First-principles data

1. Rb2PdI6 [I4/m], neutral I vacancy (5-fold site), 36-atom cell: vdW-DF-cx total spin moment per cell 0.979 Bohr magnetons, largest local spin magnetic moment μ$_{spin}$ 0.320 Bohr magnetons
2. MgZn$_{2}$S$_{3}$ [#119], As at the S position (next to 4 Zn), 3.7% As: PBEsol total spin moment per cell 1 Bohr magnetons, largest local spin magnetic moment μ$_{spin}$ 0.265 Bohr magnetons
3. MgCdZn$_{2}$S$_{4}$ [#121], Cu at the Zn position, 1 in 8: r2SCAN+D3(BJ)-ATM total spin moment per cell 1 Bohr magnetons, largest local spin magnetic moment μ$_{spin}$ 0.386 Bohr magnetons
4. germanium(IV) selenide [#122], Co at the Ge position, 1 in 10: r2SCAN+rVV10 total spin moment per cell 3 Bohr magnetons, largest local spin magnetic moment μ$_{spin}$ 1.946 Bohr magnetons